DFT results

At the r2SCAN+rVV10 level, a surface Zn atom (bonded to 4 O; 1.2 Å below the adsorbate-free surface's top heavy atom; one of 2 alike) beside intact adsorbed ClF3 on (0001) face of wurtzite-structure ZnO after hydroxylation, carrying 5.6 OH bridges per nm² (at a coverage of 0.92/nm²) (remark: the slab has an unscreened polarization field; partly dissociated, with a bond stretched by over 18%; at best metastable, as a reacted form is lower; a bond of the surface opens) shows a Zn-O bond length (min) of 1.97 Å and a largest bonded Zn–O distance of 2.13 Å.